Calculated properties

polar orthorhombic (Pca21) Hf0.5Zr0.5O2 with Sn on 6.25% of the cation sites, (001) film at -2% biaxial strain, one quasi-random Hf15Zr15Sn2O64 cell, lowest unconstrained path found for polarization reversal in 32 formula units by r2SCAN (remark: not checked against measurements; the path passes a structure below both polar states) => switching barrier 31.6 meV per formula unit
B diffusion into the Ru(101̄1) surface, 1.5 B atoms/nm², from its most stable site on the surface to that up to 2.15 Å deep by rev-vdW-DF2 (remark: not checked against measurements) => overall barrier (without zero-point energy) 1.86 eV, zero-point correction to the barrier -0.03 eV, rate prefactor (300 °C) 1e+13 s⁻¹
ZnTe:Na (F-43m, N_Na = 2.8×10²⁰ cm⁻³, 1.56% of Zn sites), periodic array of neutral dopants, at the undoped r2SCAN+rVV10 lattice, no spin-orbit coupling by r2SCAN (remark: not checked against measurements) => Fermi level below the valence band edge (undoped host with as many holes in rigid bands) 0.102 eV, density of states at the Fermi level (undoped host with as many holes in rigid bands) 4.2e+21 per eV per cm³
monoclinic ZrO₂ [P2₁/c, monoclinic], osmium dopant on a zirconium site, charge -3, spin 1/2, about C1 symmetry, nucleus: Zr with 7 O at 2.10 to 2.25 Å, 2.9 Å from the atom with the most spin by PBEsol on HSE06 geometries (remark: not checked against measurements; this charge is never the stable one) => quadrupole coupling eQVzz/h of ⁹¹Zr -29.0 MHz
SiCl₄* dissociating into SiCl₃* and Cl* on Ni/Si-terminated NiSi (111) precovered with 1.9 1-dimethylamino-2-propoxide per square nanometre, 1.54 nm² cell, dmap: 1-dimethylamino-2-propoxide by harmonic transition-state theory on RPBE//rev-vdW-DF2 (remark: the layer has a lower arrangement that the search missed; DFT didn't follow the whole path; may be too fast, as any rise to the separated fragments isn't counted) => log10 of the reaction probability per collision from the gas (300 °C, if the layer doesn't block it) -19.4
hydroxylated α-Al₂O₃(11̄02) surface with 4.1 terminal and 4.1 bridging OH groups per nm², C atom (bonded to O and 2 C; one of 2 alike) of intact adsorbed acetylacetone (enol), coverage 0.82 per nm² by r²SCAN ΔSCF on r²SCAN+rVV10 geometries (remark: not checked against measurements; at best metastable, as a reacted form is lower) => initial-state part of the C 1s shift (relative to C bonded to O and 2 C in gaseous Hacac, C-O 1.25 Å, C-C 1.43 to 1.50 Å) 0.84 eV
germanium (111) surface, fully hydrogen-terminated with one H per top Ge atom, after adsorbing 0.8 HF per nm², 1.25 nm² cell by r²SCAN+rVV10 (remark: a rebuilt layer, which a real surface needn't reach; from a provisional projection) => mean ICOHP of the intact back bonds to Ge before the modification (surface Ge bonded to 1 F of the added atoms) -5.29 eV, mean ICOHP of the intact back bonds to Ge after the modification (surface Ge bonded to 1 F of the added atoms) -5.26 eV
pristine Ir(111), surface Ir atom (bonded to 9 Ir, and to Cl of the adsorbate; 0.1 Å above the adsorbate-free surface's top heavy atom; one of 4 alike) beside intact adsorbed SnCl4, coverage 0.98 per nm² by r²SCAN ΔSCF on r²SCAN+rVV10 geometries (remark: its lab check passed, but had no case like this; partly dissociated, with a bond stretched by over 18%; at best metastable, as a reacted form is lower) => core-level Ir 4f7/2 binding energy (from the Fermi level, calibrated to one measured line) 60.65 eV, core-level Ir 4f7/2 binding-energy shift (relative to the substrate's own line) -0.16 eV, initial-state part of the Ir 4f7/2 shift (relative to the substrate's own line) -0.22 eV, final-state (screening) part of the Ir 4f7/2 shift (relative to the substrate's own line) 0.06 eV
reaction SiH₃Cl* → SiH₂Cl* + H* on Si-terminated IrSi(011) (axes b < a < c) precovered with 5.1 F per nm², 1.57 nm² cell by harmonic transition-state theory on rev-vdW-DF2 (remark: this method missed its lab check on clean surfaces' barriers; any barrier to entering the layer is left out) => log10 of the reaction probability per collision from the gas (300 °C, if the layer doesn't block it) -0.2
monoclinic HfO2 [P21/c], La on Hf's site next to interstitial Cu, net spin 0 μB at charge 0 and 1 μB at charge -1, in a metastable form at charge 0 by HSE06 (remark: one charge is never the lowest (negative U); the host also self-traps holes; such energies were too low in their lab check) => vertical emission energy if radiative (hole capture at charge -1) 3.90 eV
gas-phase TS for protolytic formation of SiH₃OC(CH₃)(O) from SiH₃N(CH₃)₂ and CH₃C(O)OH with release of HN(CH₃)₂, singlet path by ωB97X-D3(BJ) => magnitude of the imaginary frequency 790 cm-1, total Hirshfeld charge on the first reactant's atoms 0.19 e
reaction TiCpCl3* + H* → TiCpCl2* + HCl* on N/Ti-terminated TiN(100) by r²SCAN+rVV10//rev-vdW-DF2 (remark: the same calculation in rev-vdW-DF2 missed its lab check; an adsorbed state has a lower form, perhaps behind a barrier; only an estimate, as no saddle converged; a reactant or product has no intact minimum) => activation barrier from the separately adsorbed reactants 0.81 eV